{"compound": "Li3Au3In2", "space_group": "R3m", "method": "r2SCAN", "ε1 at 633 nm": -11, "imaginary part of the dielectric function at 633 nm": 13}
{"compound": "CaLa2As2", "space_group": "P4/mbm", "method": "r2SCAN+rVV10", "ε1 at 633 nm": 6.9, "imaginary part of the dielectric function at 633 nm": 8.8}
{"compound": "Sr3La2Pt4Zn2", "space_group": "P-3m1", "method": "r2SCAN+rVV10", "ε1 at 633 nm": -4.5, "imaginary part of the dielectric function at 633 nm": 14}
{"compound": "Sc4ZnIn3", "space_group": "P4/mmm", "method": "r2SCAN", "ε1 at 633 nm": -0.22, "imaginary part of the dielectric function at 633 nm": 20}
{"compound": "HfAg5", "space_group": "C2/m", "method": "r2SCAN", "ε1 at 633 nm": -0.10, "imaginary part of the dielectric function at 633 nm": 12}
{"compound": "Lu6FeSb2", "space_group": "P-62m", "method": "r2SCAN", "ε1 at 633 nm": 2.7, "imaginary part of the dielectric function at 633 nm": 13}
{"compound": "Sc8CoGa3", "space_group": "P63mc", "method": "r2SCAN", "ε1 at 633 nm": 2.5, "imaginary part of the dielectric function at 633 nm": 21}
{"compound": "MgZn10In", "space_group": "Pmmm", "method": "r2SCAN", "ε1 at 633 nm": -28, "imaginary part of the dielectric function at 633 nm": 26}
{"compound": "V4CoRh4", "space_group": "I4/mmm", "method": "r2SCAN", "ε1 at 633 nm": 1.3, "imaginary part of the dielectric function at 633 nm": 46}
{"compound": "CaBi2O5", "space_group": "Cmcm", "method": "r2SCAN", "ε1 at 633 nm": 2.3, "imaginary part of the dielectric function at 633 nm": 0.35}
{"compound": "Y3Mg3Au2Ga", "space_group": "P-62m", "method": "r2SCAN", "ε1 at 633 nm": -6.6, "imaginary part of the dielectric function at 633 nm": 19}
{"compound": "Pd21Sn2P6", "space_group": "Fm-3m", "method": "r2SCAN", "ε1 at 633 nm": -4.8, "imaginary part of the dielectric function at 633 nm": 20}
{"compound": "CaMg2PtAl3Ge2", "space_group": "Amm2", "method": "r2SCAN", "ε1 at 633 nm": 13, "imaginary part of the dielectric function at 633 nm": 26}
{"compound": "VNi3Zn2", "space_group": "P4/mmm", "method": "r2SCAN", "ε1 at 633 nm": -5.8, "imaginary part of the dielectric function at 633 nm": 25}
{"compound": "Ca3MgAl8", "space_group": "R3m", "method": "r2SCAN", "ε1 at 633 nm": -8.2, "imaginary part of the dielectric function at 633 nm": 18}
{"compound": "In3SbSe2", "space_group": "I4/mmm", "method": "r2SCAN+rVV10", "ε1 at 633 nm": 6.2, "imaginary part of the dielectric function at 633 nm": 12}